Calculated properties

compound	symmetry	system	method	remark	result
IrSi	Pnma, no. 62	Na impurity, Δμi ≤ 0 and vacancy E_f ≥ 0 as the only bounds on the rich limits, no limits from other compounds	optB86b-vdW on r2SCAN geometries	not checked against measurements	equilibrium activation energy for diffusion by the interstitial mechanism, relative to its most stable site (Ir-rich limit) 2.65 eV; equilibrium activation energy for diffusion by the interstitial mechanism, relative to its most stable site (Si-rich limit) 3.94 eV
Ru-substituting Ti at the [001] symmetric tilt Σ5 (210) grain boundary in CsCl-type RuAl	-	Ru substitutional site, 2.8 Å off the boundary plane, 1 solute/1.19 nm²	r²SCAN	not checked against measurements	E_seg relative to a substitutional site in bulk RuAl (negative if bound) -0.69 eV
monoclinic ZrO2	P21/c	N on O's site next to N on O's site, charge +2, spin 1, on the O site with 3 Zr at a mean 2.09 Å and the O site with 3 Zr at a mean 2.09 Å, about C1 symmetry, nucleus: Zr with 6 O at 2.03 to 2.31 Å and 1 N at 2.35 Å, 3.13 Å from the atom with the most spin	DD-PBE0 on HSE06 geometries	the ground state is unsure; the isotropic part is numerically unsure by about 3 MHz; the isotropic part lacks core polarization	⁹¹Zr isotropic hyperfine coupling constant -21.9 MHz
amorphous oxide of Ga and Zn in the atomic ratio 5:1	-	O atom (bonded to 2 Ga and 1 Zn; 2.58 Å from the defect) at an O vacancy with one H 2.8 Å away (charge -1; as H on metal; the missing O was bonded to 3 Ga; the metals nearest to the vacant site are Ga at 1.5 Å, Ga at 1.6 Å, Ga at 2.3 Å, Ga at 2.9 Å and Ga at 3.1 Å)	r²SCAN	such values missed their lab check; a learned potential made the glass; metals trap two of the electrons	¹⁷O quadrupole coupling constant (C_Q) 4.88 MHz; asymmetry ηQ of the quadrupole coupling tensor 0.54
amorphous Ta3N5	-	reaction Ta-N + HCl → Ta-Cl + H-N of one molecule with one Ta-N bond, at one 2 Å bond picked for a low transition state, with the attacked Ta bonded to 5 N, and the leaving N to 3 Ta at angles of 113° and 137° to the bond, before the molecule comes	r2SCAN+rVV10	a learned potential made the glass	atoms-in-molecules (AIM) charge on the Ta undergoing attack 2.56 e; partial charge (Bader) on the leaving N -1.53 e
substitutional N on an O site near the amorphous HfO2/amorphous InGaZn4O7 interface	-	6.5 Å into the amorphous InGaZn4O7 from interface 2, at a site bonded to 1 Ga + 1 In + 2 Zn, Fermi level at the VBM of amorphous InGaZn4O7, against N2 molecules and O2 molecules	HISS	one site in one model; includes a wider rearrangement of the stack; not converged with the cell's size; not checked against measurements	E_f (q = +2) -0.12 eV; E_f (q = +1) 2.50 eV
theta-Al2O3	-	defect pair of the aluminum vacancy and hydrogen at an interstitial site (V_{Al}–H_{i}), charge 0, C1 symmetry, local vibrational mode: the only one, mainly a stretch of O-H	HSE06 at r2SCAN's lattice	-	wave number within the harmonic approximation 3778 cm-1
β-Si3N4(0001) with 6.0 NH2 and 6.0 NH per nm²	-	etch step (*N)SiF3 + HF(g) → *NH + SiF4(g) (HF breaking the last Si-N back bond, with a neighbouring group of the surface as the proton's relay; once the site has reacted with 2 HF), 1.50 nm² cell	r2SCAN+rVV10	-	length of the new N-H bond in the product (shorter of two) 1.01 Å; length of the new N-H bond in the product (longer of two) 1.01 Å
a free-standing (100) film of 6 cation layers cut from β (C2/m) Ga2O3	-	indexed on a 12.2 × 3.0 × 5.8 Å cell, 2×1 cell, bare, doped with 1 Si for Ga and 1 N for O per 35 Å² cell, dopants in the middle layers	PBEsol on r2SCAN+rVV10 geometries	not checked against measurements	solution energy (taking up α-cristobalite and NH3 and giving off β-Ga2O3 and H2O) 1.905 eV per Si; vacuum-level step change abs(ΔE_vac(doped) − ΔE_vac(undoped)) 0.65 eV
bare Si0.5Ge0.5(100) slab with surface dimers buckled in a p(2 × 2) pattern	-	C atom (bonded to 2 F and C, and to Si of the surface) of intact adsorbed hexafluorobutadiene, 0.82 nm⁻² coverage	r2SCAN+rVV10	one random arrangement of the alloy	minimum bond distance r_min(C–F) 1.37 Å; d_max(C–F) 1.38 Å; internuclear distance of the carbon-carbon bond 1.51 Å; adsorbate–surface C–Si bond length 1.95 Å; z coordinate relative to the highest non-hydrogen atom of the slab without adsorbate 1.4 Å
2H-WSe2	P63/mmc	Mo on W's site next to interstitial H, 2H polytype, at the measured lattice, charge +1, Cs symmetry, atom: the defect's H, with 3 W as neighbours	r²SCAN	-	single-atom spring constant k_max along the stiffest direction with all other atoms clamped 6.76 eV/Å²; on-site IFC (intermediate axis, other atoms fixed) 6.70 eV/Å²; on-site force constant along the softest direction (all other atoms fixed) 2.31 eV/Å²; decrease in harmonic zero-point energy on replacing hydrogen with deuterium 63 meV
Q³ α-cristobalite SiO2(101) surface (4.9 SiOH nm⁻²)	-	band of the bend of OH bonded to Hf and Si (one mode per cell) at the reacting site after the step La-O-H* + HfCl4 → La-O-HfCl3* + HCl (earlier: LaCp3 binds at O-H and loses Cp as CpH, then H2O replaces the grafted group's Cp with OH, releasing CpH (twice)), cell area 1.6 nm²	rev-vdW-DF2	not checked against measurements; the product may have lower forms	IR intensity per cell with the field normal to the surface 130 km/mol
AlH(N(CH3)2)2 adsorbed on Al/Cu-terminated θ-CuAl2(101)	-	-	RPBE//rev-vdW-DF2	the same calculation in rev-vdW-DF2 missed its lab check on binding energies	harmonic ΔG_ads at 200 °C, 10 Pa 0.68 eV; harmonic ΔG_ads at 300 °C, 10 Pa 0.99 eV; harmonic ΔG_ads at 400 °C, 10 Pa 1.30 eV
MgO	-	substitutional nickel impurity at the magnesium site (Ni_{Mg}), most stable geometry for each charge state	r²SCAN	not checked against measurements	relaxation volume in charge state 0 -0.7 Å³
ZrSi2	Cmcm, no. 63	brittle cleavage parallel to the (010) crystallographic plane, C49 structure, axes c < a < b, a cut that shares one atomic plane's atoms between the two sides, with Si outermost on both sides	r²SCAN	not checked against measurements	relaxed cleavage energy (sum over both faces, 1×1 cell) 3.55 J/m^2
amorphous 5:1:6 indium-gallium-zinc oxide	-	O atom (neighbours Ga at 1.81 Å (which has 4 O), Zn at 1.89 Å (4 O), Zn at 1.94 Å (4 O)), non-defective cell, melt-quench realization 6, spectrum broadened by 1 eV, photon energies calibrated using the experimental ZnO peak	r2SCAN with half a core hole	such values missed their lab check; a learned potential made the glass	X-ray absorption onset E_onset at the O K edge (0.25 Mb criterion) 531.96 eV; E_centroid (O K-edge XAS, 528–548 eV) 539.16 eV; photon energy of the 1st of 3 absorption maxima at the oxygen K edge 535.6 eV; O K-edge NEXAFS peak energy (2nd peak out of 3) 538.3 eV; E_peak (O K-edge absorption, peak 3 of 3) 546.0 eV
Pt(111)/w-AlN(0001)/Pt(111) capacitor in short circuit	-	8 cation planes thick, fcc Pt strained to fit the film, abrupt single-domain model, with 1/3 N added for each outermost cation at its top interface, polarized toward the top interface	r2SCAN+rVV10	not checked against measurements; an electrode reconstructed	polarisation along the film normal at mid-thickness as a proportion of its bulk value 99 %
protonolysis reaction RhHF5(g) + H2(g) → RhH2F4(g) + HF(g)	-	-	CCSD(T)//ωB97X-D3(BJ)	the same calculation in ωB97M-V missed its lab check on transition metals' reaction enthalpies; a large T1 diagnostic; a species has a lower, rearranged form; a species is a high-lying quartet, not what would really form	enthalpy change from reactants to products at 298 K -113.5 kJ mol⁻¹
amorphous oxide of In and Ga in the atomic ratio 2:1	-	O atom (bonded to 3 In and 1 Ga; 3.19 Å from the defect) at an O vacancy (charge +2; the missing O was bonded to 2 In and 1 Ga; nearest metals In at 2.0 Å, In at 2.1 Å, Ga at 2.4 Å, In at 2.9 Å and Ga at 3.4 Å)	LAK on r2SCAN geometries	such values missed their lab check; a learned potential made the glass; includes a lasting rearrangement of the glass	¹⁷O quadrupole coupling constant (C_Q) -3.18 MHz
GaP	-	defect pair of a substitutional oxygen impurity at the phosphorus site and the gallium vacancy (O_{P}–V_{Ga}), charge -1, spin 1/2, about C1 symmetry, nucleus: P with 3 Ga at 2.32 to 2.36 Å, 3.44 Å from the atom with the most spin	DD-PBE0 on HSE06 geometries	-	site spin magnetisation (Voronoi-cell integration) 0.261 electrons
hydroxylated (-111) surface of monoclinic HfO2 with 2.3 terminal and 2.3 bridging OH groups per nm²	-	surface O atom (bonded to 2 Hf, and to Hf of the adsorbate; 0.7 Å below the adsorbate-free surface's top heavy atom) beside the adsorbed product of the step O-H* + O-Hf(OtBu)3* → (O)2Hf(OtBu)2* + tBuOH (earlier: Hf(OtBu)4 binds at O-H and loses OtBu as tBuOH), 0.76 nm⁻² coverage	PBEsol ΔSCF on r2SCAN+rVV10 geometries	its lab check passed, but had no case like this; the product may have lower forms	O 1s core-level binding energy (CLBE, from the surface's pre-adsorption vacuum level, aligned to one measured peak) 535.27 eV; ΔBE(O 1s) vs. the substrate peak -0.08 eV
α-TeO2	P41212	K on Te's site, with the pure elements as reservoirs	HSE06	not checked against measurements	midgap formation energy -0.49 eV; preferred defect charge q with the electron chemical potential at mid-gap -3 e; formation energy in the +1 charge state with the Fermi level at the valence band maximum 0.40 eV; formation energy in the -1 charge state with the Fermi level at the valence band maximum 2.85 eV; formation energy in the -3 charge state with the Fermi level at the valence band maximum 5.80 eV
a Si dangling bond (backed by two Si and one Ge) near the interface of SiO2 on Si0.75Ge0.25(110) strained to Si	-	0.8 Å into the Si0.75Ge0.25 from interface 2, total charge +1, reaction: Si-H → bare Si + H in a nearby bond	r²SCAN	one path at one site in one model; the products have a lower arrangement; the same calculation in HSE06 missed its lab check	relative energy of the final state, referenced to the neutral passivated site and a Si0.75Ge0.25 VBM hole 1.97 eV
bare Pd(111) slab	-	C atom (bonded to 3 H and Si; one of 3 alike) of intact adsorbed SiMe3(NMe2), 0.95 nm⁻² coverage	PBEsol ΔSCF on r2SCAN+rVV10 geometries	its lab check passed, but had no case like this	C 1s core-level binding energy relative to EF (calibrated against one experimental peak) 283.63 eV